First-principles data

Crystal	Theory	Remark	Adsorption free energy in the harmonic approximation at 200 °C and 10 Pa [eV]	Adsorption free energy in the harmonic approximation at 300 °C and 10 Pa [eV]	Adsorption free energy in the harmonic approximation at 400 °C and 10 Pa [eV]
CH3Cl adsorbed on Al/Cu-terminated η2-CuAl(001) (axes b < c < a)	optB88-vdW//rev-vdW-DF2	the same calculation in rev-vdW-DF2 missed its lab check on binding energies	0.58	0.79	0.99